Simulation summary

Calculations on B on Ga's site next to interstitial N in wurtzite GaN (space group P63mc) (charge +2, spin 1/2, about Cs symmetry, nucleus: Ga with 4 N at 1.91 to 1.94 Å, 4.05 Å from the atom with the most spin) with hybrid DFT (HSE06) (remark: the isotropic part lacks core polarization) yield a smallest-magnitude principal value of the ⁶⁹Ga hyperfine tensor of 14.0 MHz, a ⁶⁹Ga principal hyperfine coupling constant (second largest in magnitude) of 14.1 MHz and a ⁶⁹Ga A-tensor eigenvalue of largest magnitude of 19.8 MHz.

With hybrid DFT (HSE06), we obtain for Ga-site Mn in β-Ga2O3 (space group No. 12) (charge +1, spin 3/2, on the Ga site with 6 O at a mean 2.00 Å, about Cs symmetry, nucleus: Ga with 4 O at 1.82 to 1.89 Å, 3.31 Å from the atom with the most spin) (remark: the isotropic part lacks core polarization) a smallest-magnitude principal value of the ⁶⁹Ga hyperfine tensor of 6.08 MHz, a ⁶⁹Ga principal hyperfine coupling constant (second largest in magnitude) of 6.19 MHz and a ⁶⁹Ga A-tensor eigenvalue of largest magnitude of 8.74 MHz.